Simulation summary

When a (010) film of MoRuNi (about 8 Å thick (on the ordered crystal's own axes), with Ir for the outermost Ni) is calculated with HISS, the DOS near EF (about ±0.2 eV) is 0.760 states/eV per atom.